Simulation summary

Task: estimate the r2SCAN with half a core hole result for an O atom (neighbours Ga at 1.85 Å (which has 4 O), Zn at 1.96 Å (4 O), In at 2.04 Å (5 O)) in amorphous InGaZnO4 of low density (4.75 g/cm³) (defect-free, quenched sample 4, 1 eV broadening, energy scale calibrated to ZnO's measured peak) (remark: not checked against measurements; a learned potential made the glass).
Answer: O K-edge XAS peak cross-section (1st of 2 peaks) 1.07 Mb and σ_peak (O K-edge, 2nd of 2 peaks) 0.72 Mb

Task: estimate the LAK with a full core hole on r2SCAN geometries result for an O atom (neighbours Zn at 1.99 Å (which has 4 O), In at 2.20 Å (5 O), In at 2.21 Å (6 O), In at 2.28 Å (6 O)) in a-InGaZnO (In:Ga:Zn = 4:2:3) (pristine, quenched model 4, 1 eV broadening, energies calibrated against the measured ZnO peak) (remark: not checked against measurements; a learned potential made the glass).
Answer: O K-edge XAS peak cross-section (1st of 3 peaks) 0.88 Mb, σ_peak (O K-edge, 2nd of 3 peaks) 1.02 Mb and absolute height of the 3rd of 3 oxygen K-edge absorption peaks 0.52 Mb